Computed values

r2SCAN+rVV10 predicts that isopropoxodimethylaluminium adsorbed on a full inhibitor layer of butanethiol (bound by BuSH → C4H9S* + ½ H2; 5.7 per nm²), less one molecule per cell, on clean Ru(0001) (simulation cell cross-section 1.57 nm²) (remark: not checked against measurements) has an adsorption energy for molecular (undissociated) adsorption, negative if favourable of -0.57 eV.
r2SCAN+rVV10//rev-vdW-DF2 predicts that Ta(NH3)I2* → TaI2* + NH3* on TaN(10-11) (ε phase, N-term.) (remark: this method puts whole depositions too far uphill) has a reaction energy for separately adsorbed reactants and products of -0.21 eV.
r2SCAN with semicore states predicts that an O atom (bonded to 3 Ga at 1.87 to 1.95 Å) (the highest in coupling of 3 such) in am-Ga2O3 (no defects, quench #1) (remark: such values missed their lab check; a learned potential made the glass) has an oxygen-17 quadrupolar coupling C_Q of 6.60 MHz.
r2SCAN+rVV10 predicts that the etch step *NbF + *F → NbF2(g) (the Nb is an adatom, and takes F from the terrace) on Nb(110) whose terrace holds 0.8 F atoms per nm² (1.23 nm^2 surface supercell) (remark: the open-shell product is less sure) has a zero-point vibrational energy correction to the reaction energy, final state the separated products of -0.06 eV.
PBE0-D3(BJ)//ωB97X-D3(BJ) predicts that the gas-phase dissociative ionization e⁻ + GeCl2(NEt2) → GeCl(NEt2)⁺ + Cl + 2 e⁻ (remark: not checked against measurements) has a thermodynamic threshold (T = 0 K) of 10.10 eV.
DFT-HSE06 gives a Si dangling bond (backed by two Si and one Ge, a model of the Pb1 centre) near the interface of SiO2 on fully strained Si0.75Ge0.25(001) (a_∥ = a_Si) (1.0 Å into the Si0.75Ge0.25 from interface 1, total charge -1, reaction: Si-H + H in a bond of the channel → bare Si + H2) (remark: one path at one site in one model; the bonds that change differ from those named; the reactants have a lower arrangement; this method missed its lab check) an energy of the initial state relative to the neutral dangling bond alone, H2 in the gas and an electron at the conduction edge of Si0.75Ge0.25 of -0.10 eV.
rev-vdW-DF2 predicts that the SiClN(CH3)2–MoSi2(110) adsorption system (tetragonal substrate, molybdenum/silicon surface termination) has a net atoms-in-molecules (AIM) charge of the adsorbate of -0.32 e, a work function change upon adsorption at one adsorbate per 1.25 nm² of -0.17 eV and a highest-frequency harmonic mode of the adsorbate of 2992 1/cm.
CCSD(T)//ωB97X-D3(BJ) predicts that the gas-phase ion-pair formation e⁻ + SnEtCl → SnEt⁺ + Cl⁻ + e⁻ (remark: not checked against measurements) has a thermodynamic threshold (T = 0 K) of 7.15 eV.
ωB97M-V/C-PCM//B3LYP-D4 predicts that the aqueous cleavage of the Si-Ge bond of SiH(GeH3)(OH)-GeH3 (a cluster model of SiGe) by HF2⁻ (3 further explicit waters, etchant at 1 mol/L, associative path) (remark: this method missed its lab check; the change with temperature is unreliable; a lower path may exist; ωB97M-V's barriers for Ge and SiGe are far above those from measured etch rates) has a log10 of the per-bond transition state theory rate in s⁻¹ at 80 °C in 1 M etchant of 3.6.
B2GP-PLYP-D3(BJ)//ωB97X-D3(BJ) predicts that the gas-phase ion-pair formation e⁻ + Ta(NMe2) → Ta⁺ + NMe2⁻ + e⁻ (remark: not checked against measurements; spin-contaminated; an atom's spin-orbit lowering may be too small) has a thermodynamic threshold (T = 0 K) of 10.77 eV.
harmonic transition-state theory on RPBE//rev-vdW-DF2 predicts that the reaction Al(iPr-amd)* → Al* + iPr-amd* on Al/Co-terminated CoAl(110) (iPr-amd: N,N'-diisopropylacetamidinate) (remark: the program warned about an electronic state; DFT didn't follow the whole path) has a log10 k_f(200 °C) in s⁻¹ of -20.3, a log10 k_f(300 °C) in s⁻¹ of -14.9, a log10 k_f(400 °C) in s⁻¹ of -11.2 and a log10 of the reverse rate constant in s⁻¹ at 300 °C, per site at unit coverages of 6.5.
r2SCAN + harmonic transition-state theory predicts that Si dangling bond with two N and one O back bonds near the Si(001)/Si4O5N2 interface (1.9 Å into the amorphous Si4O5N2 from interface 1, total charge +1, reaction: Si-H + H on an anion → bare Si + H2) (remark: one path at one site in one model; the bonds that change differ from those named; the reactants have a lower arrangement; only H's modes are counted; no tunnelling; not checked against measurements) has a H/D KIE for the forward step at 125 °C of 5.6 and a H/D KIE for the forward step at 400 °C of 2.9.
harmonic transition-state theory on RPBE//rev-vdW-DF2 gives the reaction TiI4* + AlH2* → AlH2I* + TiI3* on Al-terminated Al3Ti(110) a log10 of the forward reaction rate per site in s⁻¹ at unit coverages and 200 °C of 9.5, a log10 of the forward reaction rate per site in s⁻¹ at unit coverages and 300 °C of 10.1, a log10 of the forward reaction rate per site in s⁻¹ at unit coverages and 400 °C of 10.5 and a log10 of the reverse rate constant in s⁻¹ at 300 °C, per site at unit coverages of 6.7.
r2SCAN+rVV10//rev-vdW-DF2 predicts that the C* adlayer on NiSi(010) (Ni/Si termination, b < a < c) (cell cross-section 1.16 nm^2) (remark: not checked against measurements; the surface itself rearranges) has an average formation energy per adsorbate at a coverage of 8.7 nm⁻², relative to gas-phase CH4 and H2 of 2.42 eV, an average formation energy per adsorbate at a coverage of 10.4 nm⁻², relative to gas-phase CH4 and H2 of 2.52 eV and an average formation energy per adsorbate at a coverage of 11.3 nm⁻², relative to gas-phase CH4 and H2 of 2.59 eV.
r2SCAN+rVV10 predicts that TiCl4 on fluorinated α-Al2O3(1-102) with 8.2 nm⁻² terminal F and 8.2 nm⁻² bridging F (coverage 0.82 per nm², reacted: split into TiCl3 (on F) and Cl (on Al), 1 Ti-Cl bond opened) (remark: not checked against measurements; the surface is metastable, as it has a lower form; other products may be lower) has a ΔE_ads, reactive, from the gas phase (exothermic < 0) of -2.42 eV.
DFT-PBEsol predicts that the solute W on the (110) surface of Mo (No. 229) (surface: vicinal (5 4 -1), unreconstructed, step direction: [1-11], terrace width: 11.5 Å, line density: 1 W per 8.1 Å of step, site: step foot, top layer, substituting Mo) has a Δz above the unrelaxed step-edge atoms of -2.18 angstrom, a lateral offset from the unrelaxed step edge toward the lower terrace of 1.32 angstrom and a nearest W–Mo separation of 2.63 angstrom.